Computed values

We ran RPBE ΔSCF on r2SCAN+rVV10 geometries on a surface Cu atom (bonded to H and 8 Cu; level with the adsorbate-free surface's top heavy atom; one of 4 alike) beside reacted HBr (split into Br (on Cu) and H (on Cu)) on clean Cu(100) surface (θ = 0.99 nm⁻²) (remark: other products may be lower) and found that its BE(Cu 2p3/2) relative to the Fermi edge with single-line experimental calibration is 932.64 eV and its Cu 2p3/2 BE shift from the substrate signal is -0.17 eV.